[r²SCAN] Ac3GeS2 (space group Immm, no. 71): density = 7.33 g/cm³, energy above competing phases = -10 meV/atom, cohesive energy = 5.31 eV/atom, states at Fermi level = 0.30 per eV per atom
[r²SCAN] CaC2-type BaO2: density = 5.65 g/cm³, energy above competing phases = -208 meV/atom, cohesive energy = 4.66 eV/atom; vs experiment: density 5.43 g/cm³ (tetragonal)
[r²SCAN] AlNi2Hf2Sb (space group I-42d, no. 122): density = 9.66 g/cm³, energy above competing phases = -44 meV/atom, cohesive energy = 5.40 eV/atom
[r²SCAN] ZrUC2 (space group R-3m, no. 166): density = 10.18 g/cm³, cohesive energy = 7.20 eV/atom
[r²SCAN] IrCu2O3 (space group C2/m, no. 12): density = 8.64 g/cm³, energy above competing phases = 120 meV/atom, cohesive energy = 4.54 eV/atom, states at Fermi level = 0.31 per eV per atom
[r²SCAN] SnBaN2 (space group R-3m, no. 166): density = 7.41 g/cm³, energy above competing phases = 322 meV/atom, cohesive energy = 3.92 eV/atom
[r²SCAN] BaTi10Tc8Ge2 (space group P4/nmm): density = 6.93 g/cm³, energy above competing phases = 12 meV/atom, states at Fermi level = 0.69 per eV per atom
[r²SCAN] IrBi23O36 (space group P1, no. 1): density = 9.50 g/cm³, energy above competing phases = 31 meV/atom, cohesive energy = 3.91 eV/atom
[r²SCAN] Ge11Si5O32 (space group P-4): density = 3.24 g/cm³, energy above competing phases = 61 meV/atom, cohesive energy = 5.40 eV/atom
[r²SCAN] In2NiCe (space group Cmcm, no. 63): density = 8.09 g/cm³, energy above competing phases = 17 meV/atom, cohesive energy = 3.83 eV/atom, states at Fermi level = 0.71 per eV per atom
[MS2] Ti4Cs18O17 (space group P-1, no. 2): density = 4.71 g/cm³
[r²SCAN] AlSc3O6 (space group R-3, no. 148): density = 3.90 g/cm³, energy above competing phases = -1 meV/atom, cohesive energy = 6.98 eV/atom
[r2SCAN+U+rVV10] CoHPO3·H2O (space group P1, no. 1): density = 2.50 g/cm³, energy above competing phases = 71 meV/atom
[r²SCAN] Y2AlSi (space group Amm2): density = 4.12 g/cm³, energy above competing phases = -17 meV/atom, cohesive energy = 4.86 eV/atom, states at Fermi level = 0.33 per eV per atom
[r2SCAN+U+rVV10] CuGe2O5 (space group P21/m): density = 4.86 g/cm³
[r²SCAN] delafossite ScAgO2: density = 5.57 g/cm³, energy above competing phases = -32 meV/atom, cohesive energy = 5.64 eV/atom
[r²SCAN] K3Yb2P3O12 (space group Ia-3d, no. 230): density = 4.68 g/cm³, energy above competing phases = 64 meV/atom, cohesive energy = 5.32 eV/atom
[r²SCAN] orthorhombic perovskite ZrSrO3 (space group Pnma, no. 62): density = 5.43 g/cm³, energy above competing phases = -38 meV/atom, cohesive energy = 6.79 eV/atom; vs experiment: density 5.48 g/cm³
[r2SCAN+rVV10] AlLi3Sb2 (space group Cmce, no. 64): density = 3.60 g/cm³, energy above competing phases = -23 meV/atom, cohesive energy = 2.95 eV/atom
[r²SCAN] Zn3Li4S5 (space group R3m, no. 160): density = 2.98 g/cm³, cohesive energy = 3.34 eV/atom
[rev-vdW-DF2] Y2CI2 (space group P-3m1, no. 164): density = 5.51 g/cm³, energy above competing phases = 1 meV/atom
[r²SCAN] ErHfN2 (space group R-3m): density = 12.34 g/cm³, energy above competing phases = -14 meV/atom, states at Fermi level = 0.21 per eV per atom
[PBEsol] Ru2CoSc2Si (space group Cmcm, no. 63): density = 7.15 g/cm³, energy above competing phases = 46 meV/atom, states at Fermi level = 1.05 per eV per atom
[r²SCAN] ScBe3N3 (space group P6_3/mmc, no. 194): density = 3.32 g/cm³, cohesive energy = 5.65 eV/atom